Mg2GeO4 in Fd-3m by r2SCAN meta-GGA → energy of the next band above the CBM at the same k-point, relative to the CBM 1.48 eV, closest approach in energy of the top valence band to the next lower band around the VBM 0.00 eV, lowest hole effective mass in any crystal direction 2.53 mₑ, effective hole mass mh* along the direction of largest mass 2.53 mₑ, depth of the highest opposite-spin valence state below the valence band maximum 0.00 eV, energy separation to the next band at the valence band maximum 0.00 eV
orthorhombic CaY₂S₄ in Pnma, orthorhombic by r2SCAN meta-GGA → energy of the next band above the CBM at the same k-point, relative to the CBM 0.50 eV, closest approach in energy of the top valence band to the next lower band around the VBM 0.00 eV, lowest hole effective mass in any crystal direction 0.50 mₑ, effective hole mass mh* along the direction of largest mass 2.54 mₑ, depth of the highest opposite-spin valence state below the valence band maximum 0.00 eV, energy separation to the next band at the valence band maximum 0.17 eV
monoclinic ZnIn₂GeN₄ in Pc, monoclinic by r2SCAN meta-GGA → energy of the next band above the CBM at the same k-point, relative to the CBM 2.79 eV, closest approach in energy of the top valence band to the next lower band around the VBM 0.05 eV, lowest hole effective mass in any crystal direction 0.47 mₑ, effective hole mass mh* along the direction of largest mass 2.29 mₑ, depth of the highest opposite-spin valence state below the valence band maximum 0.00 eV, energy separation to the next band at the valence band maximum 0.11 eV
monoclinic Ba₂ZnO₃ in C2/c, monoclinic by r2SCAN meta-GGA → energy of the next band above the CBM at the same k-point, relative to the CBM 0.61 eV, closest approach in energy of the top valence band to the next lower band around the VBM 0.00 eV, lowest hole effective mass in any crystal direction 1.21 mₑ, effective hole mass mh* along the direction of largest mass 36.07 mₑ, depth of the highest opposite-spin valence state below the valence band maximum 0.00 eV, energy separation to the next band at the valence band maximum 0.07 eV
cubic ZnHfF₆ in Fm3̄m, cubic by r2SCAN+rVV10 → energy of the next band above the CBM at the same k-point, relative to the CBM 0.97 eV, closest approach in energy of the top valence band to the next lower band around the VBM 0.00 eV, lowest hole effective mass in any crystal direction 1.48 mₑ, effective hole mass mh* along the direction of largest mass 1.48 mₑ, depth of the highest opposite-spin valence state below the valence band maximum 0.00 eV, energy separation to the next band at the valence band maximum 0.00 eV
rhombohedral In₃AlO₆ in R3̄, rhombohedral by r2SCAN+rVV10 → energy of the next band above the CBM at the same k-point, relative to the CBM 3.77 eV, closest approach in energy of the top valence band to the next lower band around the VBM 0.04 eV, lowest hole effective mass in any crystal direction 3.26 mₑ, effective hole mass mh* along the direction of largest mass 4.20 mₑ, depth of the highest opposite-spin valence state below the valence band maximum 0.00 eV, energy separation to the next band at the valence band maximum 0.26 eV
monoclinic TbIBr₂ in C2/m, monoclinic by r2SCAN meta-GGA → energy of the next band above the CBM at the same k-point, relative to the CBM 0.61 eV, closest approach in energy of the top valence band to the next lower band around the VBM 0.07 eV, lowest hole effective mass in any crystal direction 0.76 mₑ, effective hole mass mh* along the direction of largest mass 3.96 mₑ, depth of the highest opposite-spin valence state below the valence band maximum 0.00 eV, energy separation to the next band at the valence band maximum 0.14 eV